Calculated properties

1. palladium monosilicide (space group Pnma), 0.2 atomic percent excess palladium: RPBE + transition-state theory with r2SCAN vibrations (remark: the same calculation in r2SCAN missed its lab check on diffusion in compounds; a lower path may exist) diffusion activation energy Q in the c direction at 300 °C for net transport of entire formula units (not tracer diffusion) 1.23 eV, common logarithm of the c-axis net-transport diffusivity (not the tracer value) of whole formula units in cm²/s at 100 °C -22.3, common logarithm of the c-axis net-transport diffusivity (not the tracer value) of whole formula units in cm²/s at 300 °C -16.5, common logarithm of the c-axis net-transport diffusivity (not the tracer value) of whole formula units in cm²/s at 400 °C -14.9